Compound & Symmetry & Method & Remark & Photon energy at which the direct absorption coefficient reaches 1 μm⁻¹ [eV] & Calculated optical absorption onset relative to E$_g$ [eV] & Photon energy at which the direct absorption coefficient reaches 10 μm⁻¹ [eV] & Coefficient of direct absorption for 589 nm light [per μm] & Ideal solar cell efficiency for a 0.5 μm thick absorber with direct absorption only [%] \\
\hline
Cu$_2$Mg(PO$_4$)$_2$ & P1, No. 1 & r²SCAN shifted to the HSE06 gap & - & 3.98 & 0.03 & 4.28 & 0.00 & 0.0 \\
VO(H$_2$PO$_2$)$_2$·H$_2$O & C2/c, No. 15 & r²SCAN+U+rVV10 shifted to the HSE06 gap & - & 4.48 & 0.19 & 6.61 & 0.00 & 0.0 \\
CsBaMoF6 & Imma & r²SCAN+U shifted to the HSE06 gap & - & 6.33 & 2.67 & 7.85 & 0.00 & 0.0 \\
Na3ScRh2O6 & C2/m & r²SCAN shifted to the HSE06 gap & - & 3.60 & 0.10 & 4.11 & 0.00 & 0.9 \\
Ba$_3$ThZr$_2$O$_9$ & P$\bar{3}$m1, No. 164 & r²SCAN shifted to the HSE06 gap & - & 5.44 & 0.43 & 6.18 & 0.00 & 0.0 \\
Rb$_2$NaPuCl$_6$ & P2$_1$/c, No. 14 & r²SCAN+rVV10 shifted to the HSE06 gap & - & 6.05 & 2.33 & 6.29 & 0.00 & 0.0 \\
Ba$_3$Bi$_2$WO$_9$ & P$\bar{3}$c1, No. 165 & r²SCAN shifted to the HSE06 gap & - & 2.96 & 0.21 & 3.11 & 0.00 & 5.5 \\
KTlCuCl3 & Cmcm & r²SCAN+rVV10 shifted to the HSE06 gap & - & 3.37 & 0.22 & 4.35 & 0.00 & 1.8 \\
Fr$_3$Sb$_2$Cl$_9$ & P$\bar{3}$m1, No. 164 & r²SCAN+rVV10 shifted to the HSE06 gap & - & 3.09 & 0.14 & 3.27 & 0.00 & 3.5 \\
CaGa$_2$SnO$_6$ & R3, No. 146 & r²SCAN shifted to the HSE06 gap & - & 4.14 & 0.26 & 4.87 & 0.00 & 0.0 \\
C19H13CoNO5 & #15 & r²SCAN+rVV10 shifted to the HSE06 gap & - & 2.98 & 0.13 & 3.68 & 0.00 & 3.8 \\
HoYCu2O4 & P-3m1 & r²SCAN shifted to the HSE06 gap & 4f levels left out & 4.06 & 0.11 & 4.11 & 0.00 & 0.0 \\
Na$_2$C$_2$ & Immm, No. 71 & r²SCAN shifted to the HSE06 gap & - & 5.05 & 0.26 & 6.19 & 0.00 & 0.0 \\
NaLaCoWO$_6$ & P2$_1$, No. 4 & r²SCAN+U shifted to the HSE06 gap & - & 3.82 & 0.21 & 4.25 & 0.00 & 0.4 \\
Cs$_2$PaI$_4$Br$_2$ & C2/m, No. 12 & r²SCAN+rVV10 shifted to the HSE06 gap & - & 4.28 & 1.01 & 5.39 & 0.00 & 0.0 \\
Rb$_2$Mg$_2$InBr$_7$ & I4/mmm, No. 139 & r²SCAN+rVV10 shifted to the HSE06 gap & - & 4.83 & 0.47 & 4.94 & 0.00 & 0.0 \\
Li$_3$NpO$_4$ & I4/mmm, No. 139 & r²SCAN shifted to the HSE06 gap & - & 3.60 & 0.54 & 5.24 & 0.00 & 0.8 \\
C11H16ClNO3 & P-1 & r²SCAN+rVV10 shifted to the HSE06 gap & - & 3.05 & 0.04 & 3.31 & 0.00 & 2.9 \\
Cu$_4$O(PO$_4$)$_2$ & P$\bar{1}$, No. 2 & r²SCAN shifted to the HSE06 gap & - & 3.84 & 0.00 & 3.98 & 0.00 & 0.2 \\
TlScVCl$_6$ & P$\bar{3}$1c, No. 163 & r²SCAN+U+rVV10 shifted to the HSE06 gap & - & 3.27 & 0.05 & 3.37 & 0.00 & 1.6 \\
SrCaLaSbO$_6$ & P$\bar{1}$, No. 2 & r²SCAN shifted to the HSE06 gap & - & 5.95 & 0.59 & 6.37 & 0.00 & 0.0 \\
Ag2CoI4 & I-42m & r²SCAN+U+rVV10 shifted to the HSE06 gap & - & 2.99 & 0.10 & 3.11 & 0.00 & 4.7 \\
SrHfO3 & Pnma & r²SCAN shifted to the HSE06 gap & - & 5.95 & 0.10 & 6.31 & 0.00 & 0.0 \\
BaCdB2O5 & C2 & r²SCAN shifted to the HSE06 gap & - & 4.98 & 0.44 & 6.47 & 0.00 & 0.0 \\